DFT results

Ni₃AuSi₆ (nickel gold silicide) in R-3m, rhombohedral by DFT-r2SCAN -> shear modulus 68 GPa, tensile modulus 179 GPa
NaCeSe2 in R-3m by DFT-r2SCAN -> shear modulus 23 GPa, tensile modulus 56 GPa
Sm-Pd-Ga compound Sm₂Pd₄Ga₃ in Cmce, orthorhombic by DFT-r2SCAN -> shear modulus 33 GPa, tensile modulus 92 GPa
AlGeSe₃ in P-31m, trigonal by r2SCAN+D4 -> shear modulus 18 GPa, tensile modulus 46 GPa
KCa₂₆O₂₇ (potassium calcium oxide) in Fm-3m, cubic by DFT-r2SCAN -> shear modulus 74 GPa, tensile modulus 182 GPa
Sr2CdIn3 in Cm by r2SCAN+rVV10 -> shear modulus 28 GPa, tensile modulus 69 GPa
NiIr₂F₉ (nickel iridium fluoride) in P321, trigonal by DFT-r2SCAN -> shear modulus 29 GPa, tensile modulus 70 GPa
Ge₃Se₄ in P2₁2₁2₁, orthorhombic by r2SCAN+rVV10 -> shear modulus 12 GPa, tensile modulus 32 GPa
Sr3ZnTa2O9 in P-3m1 by DFT-r2SCAN -> shear modulus 71 GPa, tensile modulus 187 GPa
InSb₃Te₆ in R3m, rhombohedral by r2SCAN+rVV10 -> shear modulus 13 GPa, tensile modulus 34 GPa
ludwigite-type Ni₂CrO₂(BO₃) by r2SCAN+U -> shear modulus 93 GPa, tensile modulus 242 GPa
PtAsS in P213 by DFT-r2SCAN -> shear modulus 44 GPa, tensile modulus 119 GPa
Mg3In2Se6 in R-3m by r2SCAN+rVV10 -> shear modulus 20 GPa, tensile modulus 51 GPa
LaRu2Ge2 in I4/mmm by DFT-r2SCAN -> shear modulus 66 GPa, tensile modulus 168 GPa
Y3Mg2CrS8 in R-3m by DFT-r2SCAN -> shear modulus 27 GPa, tensile modulus 72 GPa
FeZn6 in C2/m by DFT-r2SCAN -> shear modulus 30 GPa, tensile modulus 82 GPa